Computed values

When the reaction O-H* + Ru(EtCp)2 → O-Ru(EtCp)* + EtCpH (Ru(EtCp)2 = bis(ethylcyclopentadienyl)ruthenium) at a full inhibitor layer of aniline (bound by aniline + OH* → C6H6N* + H2O; 4.6 per nm²), less one molecule per cell, on hydroxylated monoclinic HfO2(-111) slab with a terminal OH density of 2.3 nm⁻² and a bridging OH density of 2.3 nm⁻² (1.31 nm² supercell, gas pressure 10 Pa) is calculated with transition-state theory on optB88-vdW//r2SCAN+rVV10 (remark: not checked against measurements; from a constrained structure, not a true saddle; with estimated vibrations), the Arrhenius activation energy of the reaction from the adsorbed state (250 °C) is 6.31 eV, the log10 of the rate constant of the reaction from the adsorbed state in s⁻¹ (250 °C) is -47.7 and the log10 of the reaction probability per collision (250 °C) is -57.1.
When the reaction Ru(dmpd)2 → C14H21Ru* + H* (by C-H scission; Ru(dmpd)2 = bis(2,4-dimethylpentadienyl)ruthenium) at a full inhibitor layer of aniline (bound by aniline → C6H6N* + ½ H2; 5.4 per nm²), less one molecule per cell, on clean (111) facet of Cu (1.48 nm² supercell, gas pressure 10 Pa) is calculated with transition-state theory on r2SCAN+rVV10 (remark: not checked against measurements; with estimated vibrations), the Arrhenius activation energy of the reaction from the adsorbed state (250 °C) is 3.18 eV, the log10 of the prefactor of the reaction from the adsorbed state in s⁻¹ (250 °C) is 14.4, the log10 of the rate constant of the reaction from the adsorbed state in s⁻¹ (250 °C) is -16.3 and the log10 of the reaction probability per collision (250 °C) is -30.7.